Computed values

RbLiSe [F-43m]; GW (G0W0@PBE); calculated band gap: 3.48 eV
InAl₃P₄ [P4̄3m, #215], -0.5% biaxial strain parallel to (001); GFN1-xTB (tight binding); lowest optical phonon at the zone centre (negative if imaginary): 78.04 cm⁻¹
SnGaNi₂Mn [Pnma, #62]; GGA-PBE; net moment: 0.00 μB per atom
Zr₂SrCaO₆ [P4/mmm, #123]; HSE06@PBE; calculated band gap: 5.25 eV
SnAg₃P₇ [P2₁/m, #11]; PBE+D3(BJ) (remark: doubtful: it includes the strain energy of another functional's geometry); energy of formation: -0.06 eV per atom
SnCu3O4 [P2/m], at 1.5 GPa; r2SCAN meta-GGA; lattice constant a: 5.486 Å; lattice constant b: 3.097 Å; lattice constant c: 6.057 Å; density: 6.322 g/cm³; mean distance to the nearest neighbour: 1.891 Å; mean distance from the Sn site to its 6 nearest neighbours: 2.061 Å
Mn2SiO4 [Fd-3m]; SevenNet-l3i5 (machine-learned potential) (remark: not the ground state); bulk modulus: 171 GPa [expt.: Mn2SiO4 (Pnma): bulk modulus 128 GPa (300 K, isothermal, isotropic average)]
Sc4IrCuZn2 [R-3m]; PET-MAD-S 1.6 (machine-learned potential); elastic constant C44: 41.02 GPa; Poisson's ratio (Hill average): 0.283; longitudinal speed of sound in a polycrystal: 4.748 km/s; transverse speed of sound in a polycrystal: 2.611 km/s; elastic Debye temperature: 333.4 K
ZnSr₂P₂ [Ibam, #72]; GGA-PBE; lattice constant a: 6.514 Å; lattice constant b: 12.53 Å; lattice constant c: 6.229 Å; density: 3.954 g/cm³; mean distance to the nearest neighbour: 2.737 Å
Ga₂Ag₂SeS₃ [P1, #1], ordering with P1 symmetry, 58% of pairs unlike; DFT-LDA; calculated band gap: 0.00 eV
Al₃Ga₂In₃P₈ [Cm, #8], -0.75% biaxial strain parallel to (001); r2SCAN meta-GGA (remark: doubtful); mean electron mass: 0.37 electron masses
hexagonal close-packed cadmium, +1% biaxial strain parallel to (0001); MACE-MPA-0 (machine-learned potential) (remark: without LO-TO splitting); top optical phonon: 90 cm⁻¹
L12 Tl₃Y; WC (remark: doubtful); mean Fermi velocity: 7.330 10⁵ m/s
CuPt-ordered GaInP₂, +3% biaxial (0001) strain at constant perpendicular cell length; PBE+D3(BJ); mean electron mass: 0.06 electron masses [expt.: GaInP2 (partially ordered, R3m): electron mass 0.08 m_e (film, from linear shift of interface free-electron to acceptor line in GaAs/GaInP2 heterostructure, magneto-photoluminescence)]
ZnCo [P6/mmm, #191], nonmagnetic calculation; GGA-PBE (remark: doubtful); density of states within about 0.4 eV of the Fermi level: 1.422 states/eV per atom
Sn₂GeSi [P4̄m2, #115]; r²SCAN+rVV10; energy of formation: 0.10 eV per atom